With a search for the first decomposition (r²SCAN+U), in part estimated by learned potentials, we obtain for tetragonal Cs$_{3}$MnO$_{4}$ in I-42m, no. 121 a relative mass loss Δm/m$_{0}$ for the first O$_{2}$ release step of 3.1 %.
Calculations on Cs3CrO4Cl in I4/mcm with DFT-r2SCAN yield a relative mass loss Δm/m$_{0}$ for the first O$_{2}$ release step of 2.4 %.
With r²SCAN+U, we obtain for triclinic ordered Na$_{2.5}$Li$_{1.5}$FeO$_{5}$ in P-1, no. 2 a relative mass loss Δm/m$_{0}$ for the first O$_{2}$ release step of 7.9 %.
Calculations on tetragonal TlBa$_{2}$O$_{3}$F in P4/nmm, no. 129 with DFT-r2SCAN yield a relative mass loss Δm/m$_{0}$ for the first O$_{2}$ release step of 2.9 %.